Calculated properties

Fe2PtNi (I-4m2)
functional: DFT (PBEsol)
elastic modulus C12: 189.7 GPa
elastic modulus C13: 174.8 GPa
elastic modulus C33: 286.9 GPa
elastic modulus C44: 118.8 GPa
largest atomic spin magnetic moment: 2.776 μB
Poisson's ratio (Voigt–Reuss–Hill average): 0.318